First-principles data

[r2SCAN meta-GGA] Zr6N7 [Cmcm]: volumetric mass density = 6.76 g/cm3, formation energy with respect to competing phases = 14 meV atom⁻¹, cohesive energy (E_coh) = 7.07 eV per atom, total density of states (TDOS) at EF = 0.20 per eV per atom
[r2SCAN meta-GGA] CaGa5Si3 [P21/m]: E_f = -0.15 eV per atom
[HSE06 hybrid DFT] Mo2TeS7 [P1]: theoretical minimum vertical gap between the valence and conduction bands = 1.82 eV, bandgap calculated with spin–orbit coupling (SOC) = 1.74 eV
[r2SCAN+rVV10] FeSnAs [Pmmn]: volumetric mass density = 6.85 g/cm3, formation energy with respect to competing phases = 190 meV atom⁻¹, cohesive energy (E_coh) = 3.72 eV per atom, total density of states (TDOS) at EF = 0.44 per eV per atom